Computed values

compound, system, method, remark, tilt angle of the tails relative to the surface normal [°]
pristine (111) facet of Ni, "ordered monolayer of the amine C4H11N (R-NH2 → RNH2*, R = butyl), surface density 4.81 molecules per nm², 1 in each cell", rev-vdW-DF2, this kind of calculation missed its lab check; such tilts were far too large, 25